Simulation summary

With r2SCAN, we obtain for A15 Cr₃Pt (started as Pm-3n) a near-Fermi-level density of states (DOS, window half-width ≈ 0.2 eV) of 1.456 states/eV per atom. Calculations on MnFePd6 (P4/mmm) (on the lattice of MnFeNi6) with LDA yield a near-Fermi-level density of states (DOS, window half-width ≈ 0.2 eV) of 0.800 states/eV per atom, a spin polarization around the Fermi energy of -0.71 % and a maximum local spin moment of 3.227 μ_B. Calculations on γ-H₂V with PBEsol yield a near-Fermi-level density of states (DOS, window half-width ≈ 0.2 eV) of 0.475 states/eV per atom and a mean Fermi velocity ⟨vF⟩ of 3.426 10⁵ m/s. Calculations on hexagonal In₂NP (No. 187) with LDA (remark: doubtful) yield a near-Fermi-level density of states (DOS, window half-width ≈ 0.2 eV) of 0.175 states/eV per atom. With BLYP, we obtain for orthorhombic BiSb₃Se₂Te₄ (No. 44) a near-Fermi-level density of states (DOS, window half-width ≈ 0.2 eV) of 0.594 states/eV per atom. Calculations on trigonal MnNbP₂ (No. 164) with PBE yield a near-Fermi-level density of states (DOS, window half-width ≈ 0.2 eV) of 0.576 states/eV per atom, a mean Fermi velocity ⟨vF⟩ of 3.077 10⁵ m/s, a spin polarization around the Fermi energy of -13.04 % and a maximum local spin moment of 2.092 μ_B. Calculations on 2H-TaS2 (P63/mmc) with PBE+rVV10L yield a near-Fermi-level density of states (DOS, window half-width ≈ 0.2 eV) of 0.751 states/eV per atom. Calculations on tetragonal AgIn₂ (No. 139) (at 1 GPa) with LDA yield a near-Fermi-level density of states (DOS, window half-width ≈ 0.2 eV) of 0.384 states/eV per atom and a mean Fermi velocity ⟨vF⟩ of 12.14 10⁵ m/s. Calculations on rutile O₂W (No. 136) (-3% biaxial strain in the (110) plane) with PBE yield a near-Fermi-level density of states (DOS, window half-width ≈ 0.2 eV) of 0.209 states/eV per atom. With PBE, we obtain for orthorhombic InSn (No. 67) (-3% biaxial strain in the (100) plane) (remark: doubtful: the k-mesh, or the interpolation on it, may be too coarse) a near-Fermi-level density of states (DOS, window half-width ≈ 0.2 eV) of 0.513 states/eV per atom and a mean Fermi velocity ⟨vF⟩ of 9.735 10⁵ m/s. Calculations on Nb2CoAlS2 (Pm) (-0.5% uniaxial strain along [100]) with PBE yield a near-Fermi-level density of states (DOS, window half-width ≈ 0.2 eV) of 0.382 states/eV per atom, a strain-induced change in total energy of 0.299 meV atom⁻¹ and a uniaxial stress (tension positive) of -1.183 GPa. With PBE+rVV10L, we obtain for a sheet of MoSe₄Ta (+1.2% biaxial strain in its plane) a near-Fermi-level density of states (DOS, window half-width ≈ 0.2 eV) of 0.556 states/eV per atom.